First-principles data

ZrMnAl2 (P4/mmm) was studied in DFT (r2SCAN), where its heat of formation equals -0.37 eV per atom.
Within r2SCAN+rVV10, VO(OH) (Pna21) is found to have a heat of formation of -2.11 eV per atom.